DFT results

| formula | space group | method | largest atomic moment [μB] | magnetisation [T] |
|---|---|---|---|---|
| ZrTiInN | #164 | DFT-HSE06 | 0.10 | 0.03 |